Computed values

Within HSE06+D3, xenon difluoride in I4/mmm (P = 6 GPa) is found to have a computed energy band gap of 3.9 eV. AgSn$_2$ in Fm$\bar{3}$m (+1.6% equibiaxial strain in (111)) was studied in vdW-DF, where its density of states N(E) averaged over approximately E$_F$ ± 0.2 eV equals 0.584 states/eV per atom, its avg. Fermi velocity v$_F$ equals 9.325 10⁵ m/s and its average in-plane stress (tensile positive) equals -0.156 GPa. Within MACE-MPA-0 (machine-learned potential), AgIn$_3$As$_2$S$_2$ in P$\bar{4}$m2 is found to have a Hill shear modulus of 17.71 GPa, an E$_{VRH}$ of 47.73 GPa, a c$_{11}$ of 81.74 GPa, a c$_{12}$ of 30.37 GPa, a c$_{13}$ of 44.89 GPa and a c$_{33}$ of 65.46 GPa. Within HSE06, ordered InAs$_{0.2}$Sb$_{0.8}$ in I$\bar{4}$m2 is found to have a computed energy band gap of 0.2 eV.